First-principles data

We ran WC on Ti(Cr)⁰ in tetragonal Ti₂CrRh (space group P4/mmm) (32-atom simulation cell) and found that its average DOS within approximately ±0.4 eV of the Fermi level is 0.825 states/eV per atom.
When a (10-10)-oriented slab of Hf₆CuTe₂ (~13 Å thick, indexed on the ordered crystal's axes, outermost Hf replaced by Sn) is calculated with r2SCAN meta-GGA, the calculated energy band gap is 0.00 eV.
We ran HSE12+SOC on trigonal Ti₅V₃Al₂N₆ (space group P3m1) and found that its average DOS within approximately ±0.4 eV of the Fermi level is 0.284 states/eV per atom.
When the (100) surface of KSnH (space group Ama2) (14.0 Å film) is calculated with sX-LDA, the E_vac − E_CBM is 2.77 eV.